| Crystal | System | Method | Length of the newly formed Ge–H bond in the product [angstrom] |
|---|---|---|---|
| H-terminated Ge(110) (one H per surface Ge atom) | etch step (*Ge)(*GeH)2GeH + H(g) → (*GeH)2GeH2 + *Ge• (H• breaking the Ge-Ge back bond), simulation box with 1.36 nm² in-plane area | r2SCAN+rVV10 | 1.54 |